Computed values

SrCu2O2 (space group I41/amd) was studied in r2SCAN+rVV10, where its density equals 5.71 g/cm³, its energy above competing phases equals 41 meV/atom and its cohesive energy equals 4.73 eV/atom. Measurements on SrCu2O2 (I41/amd) find a density of 5.54 g/cm³ (single crystal, X-ray density, X-ray diffraction).
Within r2SCAN meta-GGA, Th3CeO8 (space group R-3m, No. 166) is found to have a density of 9.30 g/cm³, an energy above competing phases of 5 meV/atom and a cohesive energy of 7.78 eV/atom.